First-principles data

With B3LYP-D4/C-PCM, we obtain for the second transition state in the aqueous cleavage of the Si-O bond of Si(CH3)3-OSiH3 (a cluster model of a low-k organosilicate) by F⁻ with NH4⁺ (3 further explicit waters, etchant at 1 mol/L, its parts already together, associative path; at this point: Si-O breaks) an interatomic distance r(Si-O) for the bond to the departing group of 2.354 angstrom and an abs(ν_imag) of 106 cm-1.